First-principles data

HfSSe, I substituting for S in a sheet, 14.3% I
functional: PBE
theoretical width of the largest electronic gap close to EF: 0.969 eV
theoretical highest occupied to lowest unoccupied eigenvalue gap: 0.000 eV

Pb6SiO8 (P6_3mc, #186), neutral native silicon interstitial (Si_i), 30-atom cell
functional: HSE06@PBE
remark: doubtful
theoretical width of the largest electronic gap close to EF: 0.984 eV

Zn2Cd4S3Se3 (P3m1, #156)
functional: r2SCAN+D4
theoretical width of the largest electronic gap close to EF: 1.278 eV
theoretical highest occupied to lowest unoccupied eigenvalue gap: 1.278 eV

zirconium(IV) nitride (I4_1/amd, #141), neutral missing zirconium atom (v_Zr) (6-fold site), 28-atom cell
functional: PBE
theoretical width of the largest electronic gap close to EF: 0.713 eV
theoretical highest occupied to lowest unoccupied eigenvalue gap: 0.000 eV
observed: undoped Zr3N4 (phase not stated): band gap = 2.2 eV (approximate value)

Cd4SeTe3 (R3m, #160), indium dopant on a cadmium site (In_Cd) (site 1 of 4), 6.25% In
functional: PBE+D3(BJ)
theoretical width of the largest electronic gap close to EF: 0.353 eV
theoretical highest occupied to lowest unoccupied eigenvalue gap: 0.000 eV

CSi2O6 (C2, #5), neutral missing oxygen atom (v_O) (site 3 of 3), 36-atom cell
functional: LDA
theoretical width of the largest electronic gap close to EF: 5.371 eV
theoretical highest occupied to lowest unoccupied eigenvalue gap: 5.371 eV

AlGaIn2O6 (R3, #146), neutral indium-on-aluminum antisite (In_Al), 40-atom cell
functional: HSE06@PBE
theoretical width of the largest electronic gap close to EF: 3.725 eV
theoretical highest occupied to lowest unoccupied eigenvalue gap: 3.725 eV

Al4ZnMgO8 (P1, #1), indium dopant on an aluminum site (In_Al) (site 4 of 4), 1 in 8
functional: PBE
theoretical width of the largest electronic gap close to EF: 2.924 eV
theoretical highest occupied to lowest unoccupied eigenvalue gap: 2.924 eV